Calculated properties

formula & space group & system & theory & remark & result \\
\hline
tetragonal Na$_{2}$TlNbO$_{4}$ & I$\bar{4}$2m & - & MACE-MPA-0 (machine-learned potential) & doubtful: it relaxed to a cell whose proportions differ from the given one's by over 8% & elastic constant C44 6.65 GPa; Poisson's ratio (Hill average) 0.394; longitudinal speed of sound in a polycrystal 2.714 km/s; transverse speed of sound in a polycrystal 1.135 km/s; elastic Debye temperature 145.9 K \\
TaBSe & R-3m & - & rVV10 & - & density of states within about 0.2 eV of the Fermi level 0.217 states/eV per atom \\
rhombohedral CaLa$_{2}$Ir (11$\bar{2}$0) & R$\bar{3}$m & 8.3-Å-thick slab & PBEsol & - & surface energy 0.9 J/m² \\
tetragonal CaMgLa$_{4}$Zn$_{6}$ & I4/mmm & - & r2SCAN & - & volume 25 Å³ per atom \\
orthorhombic Si$_{4}$C & Imm2 & substitutional arsenic impurity at the silicon site (As$_{\mathrm{Si}}$) (site 2 of 5), 1 out of 40 & BEEF-vdW & doubtful: it includes the strain energy of another functional's geometry & substitution energy 1.4 eV \\
NiAs-type TiSe & P63/mmc & Ca substituting for Ti, 1 in 18 & HSE06 & - & density of states within about 0.4 eV of the Fermi level 0.476 states/eV per atom \\
monoclinic In$_{8}$Te$_{3}$Se$_{3}$S$_{2}$ & Pm & - & r2SCAN+D3(BJ) & - & lattice constant a 7.081 Å; lattice constant b 4.102 Å; lattice constant c 17.32 Å \\
monoclinic Sr$_{2}$SbSnP (010) & P2$_{1}$/m & 13.2-Å-thick slab & PET-OMat-S (machine-learned potential) & - & surface energy 0.5 J/m² \\
monoclinic ordered ZrSe$_{0.75}$Te$_{1.25}$ & Pm & free-standing 2D crystal, 1-layer & HSE06+D3(BJ) & doubtful: it includes the strain energy of another functional's geometry & formation energy -1.0 eV per atom \\
orthorhombic Ca$_{2}$CdO$_{3}$ & Immm & - & r2SCAN & - & volume 13 Å³ per atom \\
tetragonal Sr$_{2}$YRh$_{4}$Sb$_{3}$ & P$\bar{4}$m2 & neutral strontium vacancy (V$_{\mathrm{Sr}}$), 30-atom supercell & r2SCAN+SOC & doubtful: the average over energy may be far from the value at the Fermi level itself, and can even change the other way & density of states within about 0.4 eV of the Fermi level 0.624 states/eV per atom \\
orthorhombic Ti$_{2}$CoNiSi$_{2}$ & Pmc2$_{1}$ & - & OFR2 & - & density of states within about 0.4 eV of the Fermi level 0.712 states/eV per atom \\
hexagonal Zr$_{3}$CN$_{2}$ & P$\bar{6}$m2 & substitutional oxygen impurity at the carbon site (O$_{\mathrm{C}}$), 1 out of 6 & MACE-MPA-0 (machine-learned potential) & - & substitution energy -4.0 eV \\
Al2BP2As & P3m1 & (11-20) surface, 5.5 Å film & LDA & doubtful: it includes the strain energy of another functional's geometry & surface energy 1.1 J/m² \\
orthorhombic SnO$_{2}$ (100) & Pnma & 9.2-Å-thick slab & HSE06 & - & mean distance to the nearest neighbour 2.011 Å; distance between the film's outermost nuclei 8.384 Å; shortest distance between two atoms 1.973 Å \\
trigonal Al$_{2}$B$_{2}$P$_{3}$As (11$\bar{2}$0) & P3m1 & 5.3-Å-thick slab & PBEsol+D3 & - & ionization energy 4.9 eV \\
monoclinic Sc$_{2}$Te (100) & C2/m & 15.0-Å-thick slab & HSE06 & - & calculated band gap 0.0 eV \\
trigonal Mg$_{6}$IrPd$_{2}$ (10$\bar{1}$0) & P$\bar{3}$m1 & 7.9-Å-thick slab & HSE06 & doubtful: it includes the strain energy of another functional's geometry & surface energy 1.1 J/m² \\
tetragonal SrGaSi & I4$_{1}$md & substitutional barium impurity at the strontium site (Ba$_{\mathrm{Sr}}$), 1 out of 10 & HSE06 & - & density of states within about 0.4 eV of the Fermi level 0.329 states/eV per atom \\
CoCu$_{4}$ & - & film with its surfaces parallel to the (0001) planes, parent-cubic {111} orientation, thickness of about 10 Å, with replacement of the outermost copper by iron & HSE03 & - & work function 4.7 eV \\
tetragonal Zr$_{3}$In$_{2}$Al & P4/mmm & neutral aluminum on the zirconium site (Al$_{\mathrm{Zr}}$) (next to 8 In and 4 Zr), 24-atom supercell & TASK & - & density of states within about 0.4 eV of the Fermi level 0.484 states/eV per atom \\
monoclinic TiTaNb$_{3}$C$_{4}$ & Cm & - & OFR2 & doubtful: it includes the strain energy of another functional's geometry & formation energy -0.8 eV per atom \\
trigonal PtCu$_{4}$Ga (11$\bar{2}$0) & P$\bar{3}$m1 & 8.3-Å-thick slab & r2SCAN & - & surface energy 1.3 J/m² \\
AlB2-type ScZn$_{2}$ & - & - & HSE06 & - & calculated band gap 0.0 eV \\